AlCu2Ni2 (No. 139), -1% biaxial strain in the (001) plane by DFT (r2SCAN) => density of states within about 0.2 eV of the Fermi energy 0.402 states/eV per atom, strain energy per atom 0.683 meV per atom, average in-plane stress (tensile positive) -0.747 GPa
VHfCN (I-4m2) by HISS => density of states within about 0.2 eV of the Fermi energy 0.273 states/eV per atom
BaSi2 (barium disilicide) (No. 141) by SCAN => density of states within about 0.2 eV of the Fermi energy 0.302 states/eV per atom
BiGd2O2 (No. 139), -2% biaxial strain in the (001) plane by hybrid DFT (HSE06) => density of states within about 0.2 eV of the Fermi energy 0.101 states/eV per atom, near-EF spin polarization -1.31 %, maximum local spin moment 6.926 μB, strain energy per atom 9.808 meV per atom, average in-plane stress (tensile positive) -3.878 GPa